DFT results

1. the gas-phase reaction Ti(SiH3)Cl3 → TiCl3 + SiH3: PBE0-D3(BJ) Ti-Si distance to the leaving ligand in the reactant 2.555 Å, total Wiberg-Mayer bond order to the leaving ligand 0.93, relaxed force constant of the bond that breaks 119 N/m, Bader charge on the leaving ligand in the reactant -0.09 e, electronic dissociation energy to unrelaxed fragments 173 kJ/mol